[r2SCAN+U] LiTi₈O₁₆ in P1: E_hull = 20 meV/atom, calculated density = 4.07 g/cc
[r2SCAN] Sr₃Cu₂Ga₇ in R3̄m: bulk resistivity times mean free path along the axis where the product is largest = 18.6 ×10⁻¹⁶ Ω m²
[r2SCAN] Ta₆Mo₅Si in Immm: electric field gradient Vzz at Si = -0.61 ×10²¹ V/m², EFG asymmetry parameter η at the Si site = 0.62
[r2SCAN+rVV10] BaAg₂SiTe₃Se in Cm: m*h,b = 0.29 m_e, effective hole mass along a direction tilted 18° from the normal to the a–b plane = 0.35 m_e, effective hole mass along a direction 18° from the a axis = 0.57 m_e
[HSE06] Cs2MnGeBr6 in Fm-3m: maximum absolute site-projected moment within Mn spheres = 4.52 μB
[r2SCAN+rVV10] YTe₂ in C2/m: electric field gradient Vzz at Y = 1.15 ×10²¹ V/m², EFG asymmetry parameter η at the Y site = 0.38
[r2SCAN+rVV10] LaCuCl₄ in I4₁/amd: calculated minimum vertical gap between the valence and conduction bands = 2.31 eV
[r2SCAN+rVV10] Ca2BiS in R-3m: volume-normalized absorption cross section of a small nanosphere in water (400–700 nm) = 26 μm²/μm³, volume-normalized absorption cross section of a small nanosphere in water (700–1350 nm) = 9.3 μm²/μm³
[r2SCAN+rVV10] Ag(C₆H₆N₄)(PF₆) in P1̄: 4d orbital population per Ag atom (occupied states) = 9.8, silver 4d band centre (filled states only, valence band top at zero) = -2.24 eV, 2p orbital population per C atom (occupied states) = 2.8, carbon 2p band centre (filled states only, valence band top at zero) = -5.53 eV, 3p orbital population per P atom (occupied states) = 0.8, phosphorus 3p band centre (filled states only, valence band top at zero) = -8.85 eV
[r2SCAN+SOC] Na2Zn(OH)4 in P21/c: hole-band spin splitting = 0.00 meV, spin-splitting parameter α of the valence band = 0.00 eV Å, spin splitting of the conduction band = 0.00 meV, spin-splitting parameter α of the conduction band = 0.00 eV Å
[r2SCAN+rVV10] K₄Na₂BiSb in P6̄m2: first-neighbor distance r(Na–Bi) = 3.25 Å, first-neighbor distance r(Na–Sb) = 3.25 Å, K–K nearest-neighbor distance = 3.57 Å, first-neighbor distance r(K–Sb) = 3.66 Å
[r2SCAN] TiNb₆Mn₂ in C2/m: absolute value of eQV_zz/h at the manganese nucleus = 15.6 MHz, highest-frequency Mn NQR line = 4.14 MHz
[r2SCAN] La4IrPd in C2/c: average QTAIM charge of La = 1.03 e, average QTAIM charge of Ir = -2.25 e, average QTAIM charge of Pd = -1.88 e
[r2SCAN] Fe₂ZnAl₃ in P4/mmm: V/N = 12.8 Å3/atom
[r2SCAN] Sr₂MgReO₆ in C2/m: logarithmic derivative of the magnetic moment with respect to volume = 0.07, incompressibility K = 146 GPa
[r2SCAN] RhAuZn₂ in I4/mmm: first-neighbor distance r(Au–Zn) = 2.67 Å, first-neighbor distance r(Rh–Zn) = 2.67 Å